HfNbTi3C5 (I4mm, no. 107), (110)-oriented surface, 4.4 Å thick by HSE12s (remark: doubtful: it includes the strain energy of another functional's geometry) => γ_surf 1.9 J m-2
PbMn2O6 (P-31m, no. 162), (11-20)-oriented surface, 9.8 Å thick by LDA (remark: not the ground state; doubtful: it includes the strain energy of another functional's geometry) => γ_surf 0.8 J m-2
RhCu5Al6 (Cmmm, no. 65), (010)-oriented surface, 12.6 Å thick by GAM (remark: doubtful: it includes the strain energy of another functional's geometry) => γ_surf 1.5 J m-2
YScPd (Pnma), (001) surface, 8.3 Å film by r²SCAN => γ_surf 1.2 J m-2